formula & symmetry & system & theory & remark & result & experimental value \\
\hline
ordered GaSe0.75S1.25 & P1, No. 1 & - & DD-r²SCANH & - & calculated band gap 2.22 eV & - \\
HfRuCoZn & F-43m & - & HSE06 & - & bulk modulus 186 GPa & - \\
NiPt3 & R-3m, No. 166 & - & r2SCAN & doubtful & magnetic moment 0.39 μB/atom & - \\
Ga2O3 & Ia-3 & - & r2SCAN & - & static dielectric constant 12.4 & Ga2O3 (C2/m): static permittivity = 9.8 \\
Si6CSn2Ge3 & C2, No. 5 & -1.6% biaxial strain in the (001) plane & PBEsol & - & lowest optical phonon at the zone centre (negative if imaginary) 65.38 cm⁻¹ & - \\
ordered In2Se2.5S0.5 & Pm, No. 6 & on the lattice of Sc4Se5S & HSE06 & - & calculated band gap 1.31 eV & - \\
HfVGa & P4/nmm, No. 129 & - & r²SCAN+D3(BJ) & - & density of states within about 0.4 eV of the Fermi level 0.772 states/eV per atom & - \\
NaAcSbH & P-6m2, No. 187 & +1% uniaxial strain along [0001] & rVV10 & - & volume 24.3 Å³/atom & - \\